Simulation summary

With r2SCAN, we obtain for an intermetallic LaCoAl(010) slab (P2₁/c) (8.8-Å-thick slab) a workfunction of 3.2 eV.
Calculations on a (010) film of WIrRh (about 9 Å thick (on the ordered crystal's own axes), with Ni for the outermost Ir) with PBEsol yield a workfunction of 4.9 eV.
With PBEsol, we obtain for a (101) film of LaPdBi2 (about 8 Å thick (on the ordered crystal's own axes), with Pb for the outermost Bi) a workfunction of 4.2 eV.
Calculations on a La₄N₂O(112̄0) slab (R3̄m) (9.1-Å-thick slab) with vdW-DF-cx yield a workfunction of 1.3 eV.
With SG4, we obtain for an intermetallic Ta₃Mo₈(001) slab (C2/m) (11.9-Å-thick slab) a workfunction of 3.8 eV.
Calculations on the (100) surface of IrAl3 (P42/mnm) (6.5 Å film) with v2-sregTM yield a workfunction of 4.5 eV.
Calculations on the (110) surface plane of Ti₄AlSb (titanium aluminum antimonide) (C2/m) (10.2-Å-thick slab) with HSE06 yield a workfunction of 2.9 eV.
Calculations on the (10-10) surface of Mg3RuPd2Sn3 (P-62m) (19.7 Å film) with HSE06 yield a workfunction of 4.3 eV.
With HSE06, we obtain for the (010) surface plane of Th₂Al₂C₃ (thorium aluminum carbide) (Pnnm) (11.5-Å-thick slab) a workfunction of 3.0 eV.
With r2SCAN, we obtain for an intermetallic Zr₅In(100) slab (Cmmm) (6.6-Å-thick slab) a workfunction of 3.8 eV.
Calculations on an intermetallic ZrTiPd(100) slab (P4/nmm) (7.9-Å-thick slab) with r2SCAN yield a workfunction of 3.6 eV.
Calculations on a (010)-oriented film of intermetallic InBi (~8 Å thick, indexed on the ordered crystal's axes, outermost In replaced by Al) with TASK (remark: doubtful: the run may have ended in a false, metastable or unconverged electronic or spin state) yield a workfunction of 4.0 eV.
With PBEsol+U, we obtain for the (001) surface plane of VO (vanadium oxide) (P4/nmm) (13.4-Å-thick slab) (remark: doubtful) a workfunction of 3.1 eV.
With r2SCAN+SOC, we obtain for a Hf₂ZrC₂N(101̄0) slab (P3̄m1) (8.4-Å-thick slab) a workfunction of 4.5 eV.
With MGGAC, we obtain for an intermetallic MgInSnBi(110) slab (P4mm) (9.7-Å-thick slab) (remark: doubtful: the cells may differ in a second way, such as a distortion that only some of them made, so their differences needn't come from the stated change) a workfunction of 4.3 eV.
Calculations on an intermetallic Ca₃AgIn₂(110) slab (P4/mmm) (5.2-Å-thick slab) with r2SCAN (remark: doubtful) yield a workfunction of 3.0 eV.
With HSE06, we obtain for an intermetallic La₂Au₂Al(100) slab (P4/mbm) (11.8-Å-thick slab) a workfunction of 2.5 eV.
Calculations on the (112̄0) surface plane of NbCuSe₂ (niobium copper selenide) (P6₃mc) (5.3-Å-thick slab) with r2SCAN yield a workfunction of 4.7 eV.
Calculations on a (101̄1)-oriented film of intermetallic V₇Co₆ (approximately 8 Å thick, with Fe on the outermost Co sites) with PBEsol (remark: doubtful: the cells may differ in a second way, such as a distortion that only some of them made, so their differences needn't come from the stated change) yield a workfunction of 4.4 eV.
Calculations on the (110) surface of MgAu2Sn (Fm-3m) (4.8 Å film) with PBEsol yield a workfunction of 4.2 eV.
With TM, we obtain for an intermetallic Ba₂PtPd(100) slab (P2₁/m) (5.7-Å-thick slab) a workfunction of 1.9 eV.
With HSE06, we obtain for the (001) surface plane of VPd₂NiGe₂ (vanadium palladium nickel germanide) (P4̄m2) (6.6-Å-thick slab) (remark: doubtful) a workfunction of 4.8 eV.
Calculations on an intermetallic YTaAl(100) slab (P4/nmm) (10.1-Å-thick slab) with vdW-DF yield a workfunction of 3.1 eV.
Calculations on an intermetallic InGa₄Bi(112̄0) slab (P6/mmm) (9.5-Å-thick slab) with vdW-DF3-opt2 yield a workfunction of 4.2 eV.
With BLYP, we obtain for the (100) surface plane of MgIrGe (magnesium iridium germanide) (P4/nmm) (10.2-Å-thick slab) a workfunction of 3.7 eV.
Calculations on an intermetallic Ta₅Ru(110) slab (C2/m) (9.2-Å-thick slab) with LDA yield a workfunction of 4.0 eV.
With r2SCAN+D3(BJ)-ATM+SOC, we obtain for the (112̄0) surface plane of SrPdSb (strontium palladium antimonide) (P6̄m2) (9.1-Å-thick slab) a workfunction of 3.9 eV.
With PBEsol, we obtain for the (001) surface of FeAlGe (P4/nmm) (16.4 Å film) a workfunction of 4.2 eV.
Calculations on the (110) surface plane of Pd₃Se (palladium selenide) (Cmcm) (13.6-Å-thick slab) with BLYP yield a workfunction of 4.5 eV.
Calculations on a Ga₃NAsSb(010) slab (Imm2) (9.8-Å-thick slab) with LDA yield a workfunction of 4.1 eV.
With HSE06, we obtain for the (112̄0) surface plane of TaSnSe₂ (tantalum tin selenide) (P6̄m2) (10.2-Å-thick slab) a workfunction of 4.2 eV.
With HSE06, we obtain for the (010) surface plane of Pd₃Te₂ (palladium telluride) (Ibam) (10.9-Å-thick slab) a workfunction of 4.8 eV.